Simulation summary

Si(100)-(2×1):Br with Br–Si–Si–Br dimers, Cl atom (in Cl2MoO2; bonded to Mo; one of 2 alike) of reacted MoO2Cl2 (turned into BrCl2MoO2 (with Br from the slab, on Si)), coverage 0.85 per nm²
functional: PBEsol ΔSCF on r2SCAN+rVV10 geometries
remark: its lab check passed, but had no case like this; other products may be lower; less sure, as electrons probably drifted into a level that the hole pulls down
BE(Cl 2p3/2) relative to E$_{vac}$ of the surface prior to adsorption (single-line experimental calibration): 203.46 eV

(101) face of alpha-cristobalite (SiO$_{2}$) bearing 4.9 chlorine atoms per square nanometer, surface Cl atom (bonded to Ga of the adsorbate; 0.7 Å above the adsorbate-free surface's top heavy atom) beside reacted GaMe3 (split into C2H6ClGa (with Cl from the slab, with no bond to the surface) and CH3 (on Si)), coverage 0.61 per nm²
functional: HSE06 ΔSCF on r2SCAN+rVV10 geometries
remark: its lab check passed, but had no case like this; other products may be lower
BE(Cl 2p3/2) relative to E$_{vac}$ of the surface prior to adsorption (single-line experimental calibration): 204.10 eV

clean ($\bar{1}$11) face of HfO$_{2}$ in the monoclinic phase, Cl atom (in Cl3Zr; bonded to Zr, and to Hf of the surface; one of 2 alike) of the adsorbed product of the step ZrCl4 → ZrCl3* + Cl*, coverage 0.76 per nm²
functional: r2SCAN ΔSCF on r2SCAN+rVV10 geometries
remark: its lab check passed, but had no case like this; the product may have lower forms
BE(Cl 2p3/2) relative to E$_{vac}$ of the surface prior to adsorption (single-line experimental calibration): 204.46 eV

clean Si-Co-Si trilayer-terminated CoSi$_{2}$(111), Cl atom (in Cl2Sn; bonded to Sn, and to Si of the surface; one of 2 alike) of reacted SnCl4 (split into Cl2Sn (on Co and Si) and 2 × Cl (on Co and Si)), coverage 0.91 per nm²
functional: PBEsol ΔSCF on r2SCAN+rVV10 geometries
remark: its lab check passed, but had no case like this; other products may be lower
Cl 2p3/2 binding energy (referenced to the Fermi level, calibrated to one measured line): 198.70 eV

clean Cu(111), Cl atom (in Cl4W; bonded to W, and to Cu of the surface; one of 3 alike) of the adsorbed product of the step WCl5 → WCl4* + Cl*, coverage 1.14 per nm²
functional: r2SCAN ΔSCF on r2SCAN+rVV10 geometries
remark: its lab check passed, but had no case like this; may be in another magnetic state; the product may have lower forms
Cl 2p3/2 binding energy (referenced to the Fermi level, calibrated to one measured line): 198.09 eV

clean NiSi(010) slab (Miller indices referred to the Pnma cell with b shortest), Cl atom (bonded to P) of intact adsorbed PCl3, coverage 0.89 per nm²
functional: r2SCAN ΔSCF on r2SCAN+rVV10 geometries
remark: its lab check passed, but had no case like this; the thin slab distorts; the surface is metastable, as it has a lower form; at best metastable, as a reacted form is lower
Cl 2p3/2 binding energy (referenced to the Fermi level, calibrated to one measured line): 198.67 eV

clean Si$_{0.5}$Ge$_{0.5}$(100)-p(2×2) with buckled dimers, Cl atom (bonded to Si of the surface) of reacted TiCl4 (split into Cl3Ti (on Ge and Si) and Cl (on Si)), coverage 0.82 per nm²
functional: HSE06 ΔSCF on r2SCAN+rVV10 geometries
remark: its lab check passed, but had no case like this; one random arrangement of the alloy; other products may be lower
BE(Cl 2p3/2) relative to E$_{vac}$ of the surface prior to adsorption (single-line experimental calibration): 203.58 eV

clean Pt(111), Cl atom (in Cl3Si; bonded to Si; one of 3 alike) of reacted Si2Cl6 (split into Cl3Si (on Pt), Cl2Si (on Pt) and Cl (on Pt)), coverage 0.94 per nm²
functional: RPBE ΔSCF on r2SCAN+rVV10 geometries
remark: its lab check passed, but had no case like this; other products may be lower
Cl 2p3/2 binding energy (referenced to the Fermi level, calibrated to one measured line): 198.76 eV

clean ($\bar{1}$11) face of ZrO$_{2}$ in the monoclinic phase, Cl atom (bonded to Cl, and to Zr of the surface) of intact adsorbed Cl2, coverage 0.75 per nm²
functional: PBEsol ΔSCF on r2SCAN+rVV10 geometries
remark: its lab check passed, but had no case like this; at best metastable, as a reacted form is lower; less sure, as electrons probably drifted into a level that the hole pulls down
BE(Cl 2p3/2) relative to E$_{vac}$ of the surface prior to adsorption (single-line experimental calibration): 206.05 eV

hydroxylated anatase TiO$_{2}$(001) surface (4.7 terminal OH/nm²), Cl atom (bonded to Ti, and to Ti of the surface; accepting an H bond from O; one of 2 alike) of intact adsorbed TiCl4, coverage 0.78 per nm²
functional: r2SCAN ΔSCF on r2SCAN+rVV10 geometries
remark: its lab check passed, but had no case like this; the real surface's full reconstruction is left out; a bond of the surface opens
BE(Cl 2p3/2) relative to E$_{vac}$ of the surface prior to adsorption (single-line experimental calibration): 204.64 eV

clean Pd(111), Cl atom (bonded to 3 Pd of the surface) of the adsorbed product of the step WCl5 → WCl4* + Cl*, coverage 0.95 per nm²
functional: r2SCAN ΔSCF on r2SCAN+rVV10 geometries
remark: its lab check passed, but had no case like this; the product may have lower forms
Cl 2p3/2 binding energy (referenced to the Fermi level, calibrated to one measured line): 197.96 eV

amorphous HfO2 and amorphous SiO2 between TiN(001) electrodes with 1.7 more O per nm², added Cl atom (bonded to 2 Hf at 2.35 to 2.51 Å and 1 Ti at 2.69 Å; 2.4 Å into the amorphous HfO2 from the electrode's outer plane) at Cl on O's site (2.4 Å into the amorphous HfO2 from the electrode's outer plane) in a stack
functional: PBEsol ΔSCF on r2SCAN geometries
remark: atoms' shifts narrowly missed their lab check; one small model of the interface; the stack has a lower, rebuilt form; includes a wider rearrangement of the stack; the oxide's binding energies are probably too high
Cl 2p3/2 BE (vs. E$_{F}$, calibrated to one measured line): 200.45 eV

pristine bixbyite-type In$_{2}$O$_{3}$(111), Cl atom (in Cl3Hf; bonded to Hf) of reacted HfCl4 (split into Cl3Hf (on In and O) and Cl (on In)), coverage 0.56 per nm²
functional: HSE06 ΔSCF on r2SCAN+rVV10 geometries
remark: its lab check passed, but had no case like this; other products may be lower
BE(Cl 2p3/2) relative to E$_{vac}$ of the surface prior to adsorption (single-line experimental calibration): 203.63 eV

clean (001)-oriented C54 TiSi$_{2}$ surface, Cl atom (bonded to Ti of the surface) of reacted SiH3Cl (split into SiH3 (on Si and Ti) and Cl (on Ti)), coverage 0.64 per nm²
functional: RPBE ΔSCF on r2SCAN+rVV10 geometries
remark: its lab check passed, but had no case like this; the thin slab distorts; the surface is metastable, as it has a lower form; other products may be lower
Cl 2p3/2 binding energy (referenced to the Fermi level, calibrated to one measured line): 198.04 eV

distorted cubic TaN(100) without adsorbates, Cl atom (bonded to Ta of the surface; one of 2 alike) of reacted GeCl4 (split into Cl2Ge (on Ta) and 2 × Cl (on Ta)), coverage 0.65 per nm²
functional: PBEsol ΔSCF on r2SCAN+rVV10 geometries
remark: its lab check passed, but had no case like this; the thin slab distorts; the surface is metastable, as it has a lower form; the slab is probably too thin, so it may be 0.4 eV off; other products may be lower
Cl 2p3/2 binding energy (referenced to the Fermi level, calibrated to one measured line): 198.36 eV

clean Ta(110), Cl atom (bonded to 3 Ta of the surface; one of 5 alike) of reacted Si2Cl6 (split into ClSi (on Ta), 5 × Cl (on Ta) and Si (on Ta)), coverage 0.81 per nm²
functional: RPBE ΔSCF on r2SCAN+rVV10 geometries
remark: its lab check passed, but had no case like this; other products may be lower
Cl 2p3/2 binding energy (referenced to the Fermi level, calibrated to one measured line): 199.54 eV

hydroxylated wurtzite ZnO(0001) surface with 5.6 OH per nm² in bridge sites, Cl atom (in Cl2HSi; bonded to Si; Cl-Si 2.04 Å) of reacted SiHCl3 (split into Cl2HSi (on O) and Cl (on Zn)), coverage 0.92 per nm²
functional: PBEsol ΔSCF on r2SCAN+rVV10 geometries
remark: its lab check passed, but had no case like this; the slab has an unscreened polarization field; the slab's own field lowers the top's lines by roughly 0.2 eV against the substrate's; other products may be lower
BE(Cl 2p3/2) relative to E$_{vac}$ of the surface prior to adsorption (single-line experimental calibration): 203.39 eV

bare Ru(0001), Cl atom (bonded to 3 Ru of the surface) of the adsorbed product of the step SiCl4 → SiCl3* + Cl*, coverage 0.99 per nm²
functional: r2SCAN ΔSCF on r2SCAN+rVV10 geometries
remark: its lab check passed, but had no case like this; the product may have lower forms
Cl 2p3/2 binding energy (referenced to the Fermi level, calibrated to one measured line): 198.85 eV

hydroxylated hexagonal La2O3(0001), with 10.0 OH per nm², Cl atom (bonded to 3 La of the surface; accepting an H bond from O) of reacted SiHCl3 (split into Cl2HSi (on O) and Cl (on La)), coverage 0.83 per nm²
functional: HSE06 ΔSCF on r2SCAN+rVV10 geometries
remark: its lab check passed, but had no case like this; one of several forms of this termination; the surface is metastable, as it has a lower form; other products may be lower; a little less sure, as it converged slowly
BE(Cl 2p3/2) relative to E$_{vac}$ of the surface prior to adsorption (single-line experimental calibration): 201.63 eV

bare diamond(100), with symmetric dimers (2×1), Cl atom (bonded to Hf; Cl-Hf 2.35 Å) of intact adsorbed HfCl4, coverage 0.99 per nm²
functional: HSE06 ΔSCF on r2SCAN+rVV10 geometries
remark: its lab check passed, but had no case like this; a lower magnetic state wasn't used
BE(Cl 2p3/2) relative to E$_{vac}$ of the surface prior to adsorption (single-line experimental calibration): 204.19 eV